Computed values

We ran RPBE on Al diffusion along the coincidence interface of Mo(110) with Ti-terminated TiN(111) (matched at 14:13 surface cells, rotated by 0.8°, TiN strained by 0.2% and -2.7%) (remark: the same calculation in r2SCAN missed its lab check; an idealized interface; may depend on the cell's width) and found that its activation energy for migration of the Al interstitial or interstitialcy along [-111] is 1.05 eV and its activation energy for migration of the Al interstitial or interstitialcy along [1-12] is 1.05 eV.